Calculated properties

optB88-vdW gives a neutral missing S atom (site 4 of 6) in W2TaS6 in No. 8 (27-atom host supercell) a D(E) averaged from about 0.4 eV below to about 0.4 eV above EF of 0.369 states/eV per atom.

PBEsol predicts that a neutral Na interstitial in VNaRb2F6 in No. 225 (30-atom host supercell) has a D(E) averaged from about 0.4 eV below to about 0.4 eV above EF of 0.391 states/eV per atom, a degree of spin polarisation around EF of 100 %, a M_tot per cell of 7 μB and a maximum site-projected spin moment of 1.935 μB.

HSE06 gives a neutral Nb-on-Al antisite (next to 8 Al, 1 Nb, 1 Ti and 2 W) in TiNb2WAl12 in Cmm2 (48-atom cell) a D(E) averaged from about 0.4 eV below to about 0.4 eV above EF of 0.186 states/eV per atom.

r2SCAN gives Mo6W5V in No. 71 a D(E) averaged from about 0.4 eV below to about 0.4 eV above EF of 0.471 states/eV per atom.